Calculated properties

crystal & functional & remark & dissociation energy at 0 K [eV] \\
\hline
gas-phase dissociation MoO2Cl2(NMe3)⁻ → MoOCl2(NMe3)⁻ + O & ωB97M-V//ωB97X-D3(BJ) & not checked against measurements; far from the other functionals & 6.48 \\
gas-phase reaction IrH(PF3)2⁻ → IrH(PF3)⁻ + PF3 & ωB97M-V//ωB97X-D3(BJ) & not checked against measurements; includes a large, rough spin-orbit shift & 1.73 \\
gas-phase fragmentation reaction [SnCl3(OH)]⁺ → [OH]⁺ + SnCl3 & ωB97M-V//ωB97X-D3(BJ) & not checked against measurements & 5.49 \\
gas-phase dissociation SiMe2(NCO)⁺ → SiMe(NCO)⁺ + CH3 & ωB97M-V//ωB97X-D3(BJ) & not checked against measurements & 4.23 \\